Computed values

[r2SCAN] Hf₃SnO₈ in P2: mixing enthalpy with respect to Pbcn SnO₂ and Pbcn HfO₂ = 9.333 meV per atom